When CaPd$_{2}$Au$_{4}$ (space group I4/mmm, #139) is calculated with r2SCAN+SOC, the density of states N(E) averaged over approximately E$_{F}$ ± 0.2 eV is 0.335 states/eV per atom.
When Sc2BiSbTe6 (space group Pm) is calculated with rev-vdW-DF2, the harmonic mean of the directional hole effective masses is 0.447 m_e.